{"compound": "4H-silicon carbide", "space_group": "P6₃mc, #186", "system": "V_Si, 4H polytype, quasicubic silicon site, +2 charge state", "method": "DFT (PBEsol)", "remark": "rough, as its electronic state depends on the k-points; a lower structure may have been missed; this charge state may not be the stable one", "d(vac–C) for the 3 C atoms closest to the vacancy [Å]": 2.12, "vacancy–C distance (4th nearest C atom) [Å]": 2.16}